{"compound": "TiNb2Mo2N5", "space_group": "P3m1", "method": "DFT (PBEsol)", "bulk modulus [GPa]": 339}
{"compound": "BiLaNa₂Se₂S₂", "space_group": "#10", "method": "PET-OMat-S (machine-learned potential)", "bulk modulus [GPa]": 35}
{"compound": "ZnMoSb", "space_group": "#107", "method": "PET-OMAD-S (machine-learned potential)", "bulk modulus [GPa]": 143}
{"compound": "FeHf₅S₆", "space_group": "#162", "method": "DFT (PBEsol)", "remark": "not the ground state", "bulk modulus [GPa]": 151}
{"compound": "Pd3Ge2", "space_group": "P-3m1", "method": "DFT (PBEsol)", "bulk modulus [GPa]": 147}
{"compound": "SiTe₂", "space_group": "#122", "method": "DFT (PBEsol)", "bulk modulus [GPa]": 17}
{"compound": "CuAu₂Pt₃", "space_group": "#164", "method": "DFT (PBEsol)", "bulk modulus [GPa]": 229}
{"compound": "PbSi₇C₂Ge₆", "space_group": "#44", "method": "DFT (PBEsol)", "bulk modulus [GPa]": 72}
{"compound": "ordered AlP₀.₂₅As₀.₇₅", "space_group": "#115", "method": "GFN1-xTB (tight binding)", "bulk modulus [GPa]": 69}
{"compound": "Ta₂Pb₄O₉", "space_group": "#176", "method": "MACE-MPA-0 (machine-learned potential)", "bulk modulus [GPa]": 88}
{"compound": "NaAgTe", "space_group": "Cmme", "method": "DFT-LDA", "bulk modulus [GPa]": 26}
{"compound": "HfSnO₃", "space_group": "#160", "method": "DFT (PBEsol)", "bulk modulus [GPa]": 129}
{"compound": "Be2SnSiAs4", "space_group": "I-4", "method": "PET-OMat-S (machine-learned potential)", "bulk modulus [GPa]": 67}
{"compound": "Mg₂SnRb₂Te₄", "space_group": "#12", "method": "DFT (PBEsol)", "bulk modulus [GPa]": 21}
{"compound": "HgHf₅", "space_group": "#123", "method": "MACE-MPA-0 (machine-learned potential)", "bulk modulus [GPa]": 106}
{"compound": "PtSnMo₆", "space_group": "#200", "method": "r2SCAN meta-GGA", "bulk modulus [GPa]": 257}
{"compound": "Mn6AlGa2Si3", "space_group": "Immm", "method": "DFT (PBEsol)", "bulk modulus [GPa]": 176}
{"compound": "Pd₂ZrAg", "space_group": "#123", "method": "DFT (PBEsol)", "bulk modulus [GPa]": 160}
{"compound": "AlGaAsN", "space_group": "#26", "method": "PET-OMAD-S (machine-learned potential)", "bulk modulus [GPa]": 109}
{"compound": "Al₄MgAgLa", "space_group": "#123", "method": "PET-OMAD-S (machine-learned potential)", "bulk modulus [GPa]": 65}
{"compound": "LiKTe", "space_group": "#187", "method": "DFT (PBEsol)", "bulk modulus [GPa]": 20}
{"compound": "AlAgZr₂", "space_group": "#123", "method": "PET-MAD-S 1.6 (machine-learned potential)", "bulk modulus [GPa]": 102}
{"compound": "Mg3GeS4", "space_group": "I-42m", "method": "SevenNet-0 (machine-learned potential)", "remark": "doubtful: the cell is unstable against strain in DFT", "bulk modulus [GPa]": 44}
{"compound": "Al₃AuSc₂", "space_group": "#166", "method": "DFT (PBEsol)", "bulk modulus [GPa]": 106}